Q: What does PBEsol ΔSCF on r²SCAN geometries give for the complex formed by an interstitial Cu atom and a Sc-for-Hf substitution in m-hafnium oxide (charge -2, atom: Cu with 4 O at 1.94 to 2.43 Å, 1 Sc at 2.55 Å and 4 Hf at 2.55 to 2.84 Å, part of the defect) (remark: such values missed their lab check, which had only other elements)?
A: The Cu 2p BE shift referenced to the copper-on-hafnium defect with charge -3 is 1.99 eV.